HSE06 hybrid DFT predicts that Ba4 Na1 O12 Sb3 (Im-3m, no. 229) has a calculated energy gap of 3.6 eV.
HSE06 hybrid DFT predicts that Ba2 Br2 C1 N2 (C2/m, no. 12) has a calculated energy gap of 5.0 eV.